DFT results

PET-OMat-S (machine-learned potential) gives the (110) AlSiY surface [Cmcm] (film thickness 7.5 Å) a surface energy per unit area of 1.34 J/m^2.
B3LYP gives the B_Si defect in alpha-quartz O₂Si (dopant: B, 11.1%) a calculated widest gap in the density of states around EF of 6.219 eV, a calculated occupied-unoccupied gap of 1.109 eV, a net spin magnetisation per cell of 1 Bohr magnetons and a max. atomic spin moment ms of 0.314 Bohr magnetons. In experiments on undoped O2Si (quartz, P3121), the band gap is 9.0 eV (approximate).
BLYP predicts that the (110) Al₂RhRu surface [P4/mmm] (film thickness 6.3 Å) (remark: doubtful: it includes the strain energy of another functional's geometry) has a surface energy per unit area of 1.49 J/m^2.
vdW-DF-cx predicts that the (110) rock-salt CTa surface [Fm-3m] (film thickness 9.5 Å) (remark: doubtful: it includes the strain energy of another functional's geometry) has a surface energy per unit area of 3.78 J/m^2. Experiment gives CTa (phase not stated) a mean surface energy of 1.29 J/m² (1373 K).
GGA-PBE gives the (001) ReSTe surface [F-43m] (film thickness 15.1 Å) (remark: doubtful: it includes the strain energy of another functional's geometry) a surface energy per unit area of 0.45 J/m^2.
GGA-PBEsol gives the (010) AlAsGa₂Sb₂ surface [Imm2] (film thickness 8.5 Å) an EA of 4.08 eV.
GGA-PBE predicts that CdMgSe₂ [Pmn2₁] has a calculated energy gap of 1.45 eV.
SevenNet-l3i5+D3(BJ) (machine-learned potential) predicts that I₂O₆Zn [P3] (remark: without LO-TO splitting) has a highest phonon wavenumber at q = 0 (without LO–TO splitting) of 742 cm⁻¹.